{"compound": "diamond cubic silicon", "space_group": "Fd-3m", "system": "Fe_{i}-In_{Si} pair, charge 0, spin 3/2, about C2v symmetry, nucleus: Si with 4 Si at 2.35 to 2.39 Å and 1 Fe at 2.81 Å, 2.81 Å from the atom with the most spin", "method": "r2SCAN on HSE06 geometries", "remark": "the isotropic part lacks core polarization", "isotropic HFCC of ²⁹Si [MHz]": -3.43, "anisotropic HF interaction constant b for ²⁹Si (defined by A∥ = a + 2b) [MHz]": 0.96}
{"compound": "beta-Si3N4", "space_group": "P63/m", "system": "C on Si's site next to a vacancy of N, charge -2, spin 1/2, on the N site with 3 Si at a mean 1.74 Å, about C1 symmetry, nucleus: Si with 4 N at 1.72 to 1.73 Å, 2.59 Å from the atom with the most spin", "method": "DD-PBE0 on HSE06 geometries", "remark": "the isotropic part lacks core polarization", "isotropic HFCC of ²⁹Si [MHz]": -58.8, "anisotropic HF interaction constant b for ²⁹Si (defined by A∥ = a + 2b) [MHz]": -3.65}